Simulation summary

cubic LiMgCr4Se8 in F-43m / r²SCAN / shear modulus 16 GPa / elastic modulus (E) 43 GPa
orthorhombic distrontium germanide / r²SCAN / lattice contribution to the thermal conductivity along a at 300 K (Boltzmann transport, r2SCAN functional) 1.17 W/(m K) / lattice thermal conductivity along the b axis at 300 K (BTE, r2SCAN) 1.24 W/(m K) / r2SCAN BTE lattice thermal conductivity along c at 300 K 1.26 W/(m K) / phonon mean free path at 50% cumulative lattice thermal conductivity at 300 K (BTE, r2SCAN) 10.2 nm / lattice contribution to the thermal conductivity at 300 K (directional average, single isotope per element, r2SCAN + BTE) 1.23 W/(m K) / 4-phonon to total scattering rate ratio for heat-carrying modes (phonon BTE, r2SCAN, 300 K) 9.0 %